F substituting for O (site 1 of 2) in Cs3TaO8 in I-42m (1 in 16) was studied in WC (remark: doubtful: it includes the strain energy of another functional's geometry), where its substitution energy equals -2.43 eV.

Within MACE-MPA-0 (machine-learned potential), Al substituting for Zn in MgZnO2 in R-3m (1 in 7) is found to have a substitution energy of -1.86 eV.

Within DFT-PBE, oxygen-site nitrogen (N(O)) (2-fold site) in Al₂H₃P₃O₉ in No. 176 (substituted fraction x = 1/18) is found to have a substitution energy of 5.21 eV.

O substituting for C in MgZrInC in P-6m2 (1 in 8) was studied in DFT-PBEsol, where its substitution energy equals -4.24 eV.

Within DFT-PBEsol, zinc-site aluminum (Al(Zn)) (site 2 of 2) in CdZnS₂ in No. 160 (substituted fraction x = 1/8) is found to have a substitution energy of 0.58 eV.

Mercury-site gold (Au(Hg)) in CdHgTe₂ in No. 156 (substituted fraction x = 1/9) was studied in DFT-PBE (remark: doubtful: it includes the strain energy of another functional's geometry), where its substitution energy equals 1.30 eV.

Within PET-OMat-S (machine-learned potential), germanium-site gallium (Ga(Ge)) (site 2 of 2) in HfZrGe₂O₈ in No. 82 (substituted fraction x = 1/4) is found to have a substitution energy of 1.43 eV.

S substituting for Sb in In3P2Sb in P3m1 (under +2% of biaxial strain in the (0001) plane ({111} on the underlying cubic axes), 1 in 4) was studied in MACE-MPA-0 (machine-learned potential), where its substitution energy equals -0.81 eV.

Selenium-site bismuth (Bi(Se)) in Ga₄TeSeS₂ in No. 156 (substituted fraction x = 1/4) was studied in PET-OMat-S (machine-learned potential) (remark: doubtful: it includes the strain energy of another functional's geometry), where its substitution energy equals 2.14 eV.

Within DFT-PBEsol, germanium-site antimony (Sb(Ge)) in WGeSi in No. 12 (substituted fraction x = 1/12) is found to have a substitution energy of 1.48 eV.

Gallium-site aluminum (Al(Ga)) in gallium arsenide (substituted fraction x = 1/16) was studied in PET-OMat-S (machine-learned potential), where its substitution energy equals -0.29 eV.

Within MACE-MPA-0 (machine-learned potential), oxygen-site nitrogen (N(O)) (next to 3 Cd and 3 Mg) in Mg₂CdO₃ in No. 164 (substituted fraction x = 1/12) is found to have a substitution energy of 4.54 eV.

Hafnium-site tungsten (W(Hf)) in tetragonal hafnium dihydride (substituted fraction x = 1/16) was studied in PET-OMat-S (machine-learned potential), where its substitution energy equals 2.66 eV.

V substituting for Ti in TiTaSi4 in F222 (1 in 6) was studied in DFT-r2SCAN, where its substitution energy equals 0.67 eV.

Silicon-site aluminum (Al(Si)) in beta-silicon nitride (substituted fraction x = 1/12) was studied in PET-OMat-S (machine-learned potential), where its substitution energy equals 0.88 eV.

Iodine-site selenium (Se(I)) in AgO₄I in No. 121 (substituted fraction x = 1/4) was studied in r2SCAN+D3(BJ) (remark: doubtful), where its substitution energy equals -1.29 eV.

Na substituting for Ca in CaHgGeSb2 in P-6m2 (1 in 6) was studied in TPSS (remark: doubtful: it includes the strain energy of another functional's geometry), where its substitution energy equals 1.08 eV.

Si substituting for B in AlBSb2 in P-4m2 (1 in 8) was studied in DFT (LDA) (remark: doubtful: it includes the strain energy of another functional's geometry), where its substitution energy equals -0.31 eV.

Within DFT-PBE, Al substituting for Si in beta-Y2Si2O7 in C2/m (1 in 6) (remark: doubtful: it includes the strain energy of another functional's geometry) is found to have a substitution energy of 2.41 eV.

Germanium-site antimony (Sb(Ge)) in Pd₄Al₃Ge in No. 146 (substituted fraction x = 1/4) was studied in DFT-PBE (remark: doubtful: it includes the strain energy of another functional's geometry), where its substitution energy equals 1.11 eV.

Sodium-site tantalum (Ta(Na)) in BaNaP₆ in No. 8 (substituted fraction x = 1/4) was studied in DFT (LDA) (remark: doubtful: it includes the strain energy of another functional's geometry), where its substitution energy equals 1.75 eV.

Oxygen-site nitrogen (N(O)) (site 5 of 6) in CaFe₂Si₄O₁₂ in No. 5 (substituted fraction x = 1/24) was studied in DFT-r2SCAN (remark: not the ground state), where its substitution energy equals 4.66 eV.

Al substituting for Si (next to 3 Si and 1 Sn) in Si3Ge2Sn in P3m1 (1 in 12) was studied in DFT-PBEsol (remark: doubtful), where its substitution energy equals 0.00 eV.

Sulfur-site antimony (Sb(S)) in ZnGeCS in No. 24 (substituted fraction x = 1/8) was studied in DFT-PBEsol, where its substitution energy equals 2.72 eV.